formula & symmetry & system & method & remark & theoretical band gap [eV] \\
\hline
AuAgPd$_6$In$_4$ & P3m1 & fixed AuAgCu$_6$In$_4$ cell & DFT-PBEsol & - & 0.0 \\
BaZnPb$_2$ & I4/mmm & - & hybrid DFT (HSE06) & - & 0.0 \\
Ga$_3$Se$_2$S & P3m1 & +0.75% (0001) biaxial strain & DD-RSH-CAM & doubtful: the cell may not be fully relaxed & 1.9 \\
zeta phase FeZn$_{13}$ & - & +2.4% (001) biaxial strain & hybrid DFT (HSE06) & - & 0.0 \\
C$_{18}$H$_{16}$Cl$_2$N$_4$Pd & P$\bar{1}$ & at 1 GPa & HSE06+D3 & - & 4.2 \\
Ni12AlSi3 & P4/mmm & +1.5% uniaxial strain along [001] & hybrid DFT (HSE06) & - & 0.0 \\
RbLiCrO$_4$ & P6$_3$ & - & evGW@r2SCAN & - & 7.4 \\
CrPt$_4$Ni$_3$ & I4/mmm & - & HISS & - & 0.0 \\
CsRb$_3$P$_2$Br$_{10}$ & Pmm2 & - & hybrid DFT (HSE06) & - & 3.2 \\
AuSb3O6 & P2/m & at 10 GPa & DFT-PBEsol & - & 0.6 \\
Bi$_4$STe$_5$ & Cm & - & HSE06+D3(BJ) & - & 0.9 \\
Sr3GeS & Pm-3m & on the lattice of Sr3SnS & CAM-B3LYP & - & 1.9 \\